DFT results

monoclinic Sc5SiSe5(101) surface (No. 12) by r²SCAN => E_vac − E_F 3.87 eV
trigonal divanadium carbide (V2C) (No. 164), (01-12) face by PBEsol => E_vac − E_F 4.01 eV
Sc3Rh4Ga (R-3m), (01-18) surface by r²SCAN => E_vac − E_F 4.09 eV
cubic Ti3Ga2N(211) surface (No. 213) by r²SCAN => E_vac − E_F 3.59 eV
monoclinic Dy3Sc2S7(20-3) surface (No. 12) by r²SCAN => E_vac − E_F 4.03 eV
layered perovskite Sr2MoO4 (I4/mmm), (110) surface by PBEsol => E_vac − E_F 2.84 eV
ThCr2Si2-type BaRh2As2 (I4/mmm), (105) surface by r²SCAN => E_vac − E_F 3.02 eV
Pr2Ir3Al (R-3m), (20-25) surface by r²SCAN => E_vac − E_F 3.37 eV
rhombohedral V7Mo(10-11) surface (No. 166) by r²SCAN => E_vac − E_F 3.65 eV
Nd3CuGe2 (Pnma), (101) surface by r²SCAN => E_vac − E_F 2.76 eV
hexagonal HfCu2(11-20) surface (No. 191) by r²SCAN => E_vac − E_F 4.34 eV
cubic Laves phase PrPt2(100) surface by r²SCAN => E_vac − E_F 3.15 eV